DFT results

O vacancy with added N near the amorphous HfO2/amorphous In2O3 interface, 0.0 Å into the amorphous HfO2 from interface 1 by TASK (remark: one site in one model; a metastable level in HSE06; the same calculation in HSE06 missed its lab check) -> +1/0 CTL referenced to the VBM of amorphous In2O3 0.71 eV, 0/-1 CTL referenced to the VBM of amorphous In2O3 0.84 eV